isolated neutral Ar–Bi atom pair, ΔE = E_pair − ΣE_atom, lowest electronic state identified | scalar-relativistic MP2 (remark: not checked against measurements; lacks spin-orbit coupling, which matters here) | potential energy of interaction with the atoms 1 Å apart: 193.8 eV | potential energy of interaction with the atoms 1.1 Å apart: 132.4 eV | potential energy of interaction with the atoms 1.2 Å apart: 91.65 eV | potential energy of interaction with the atoms 1.3 Å apart: 63.78 eV | potential energy of interaction with the atoms 1.4 Å apart: 44.49 eV | potential energy of interaction with the atoms 1.5 Å apart: 31.09 eV
amorphous In-Zn mixed oxide with a molar In-to-Zn ratio of 1:2, Zn atom (bonded to 4 O; 2.45 Å from the defect) at interstitial H (charge +1; as a hydroxyl; nearest metals Zn at 2.3 Å, Zn at 2.4 Å, In at 2.4 Å, Zn at 2.4 Å and In at 2.8 Å) | HSE06 on r²SCAN geometries (remark: such values missed their lab check; a learned potential made the glass) | nuclear quadrupole coupling constant C_Q of ⁶⁷Zn: -28.5 MHz
aqueous conversion of [Ba(C6H5O7)(H2O)5]⁻ (distorted dodecahedral, singlet, ligand bound by 1 alcohol OH and 2 carboxyl O, protonated at coordinated alcohol O) to [Ba(C6H5O7)(H2O)6]⁻ (capped square antiprismatic, singlet, ligand bound by 1 alcohol OH and 2 carboxyl O, protonated at coordinated alcohol O), balanced by liquid water; ligand, in any protonation state: citrate | r²SCAN-D4/SMD//B3LYP-D4 with no outer waters (remark: not checked against measurements) | change in standard Gibbs free energy at 25 °C: 18.4 kJ/mol
gaseous GeH3(NEtMe) | PBE0-D3(BJ) | molecular dipole moment: 0.49 D | energy of the highest occupied molecular orbital: -6.27 eV | calculated H-L gap: 6.04 eV | ZPE correction to the electronic energy: 351.0 kJ/mol | S° at T = 298 K: 371 J/(mol K) | strongest infrared absorption peak, harmonic wavenumber: 841 1/cm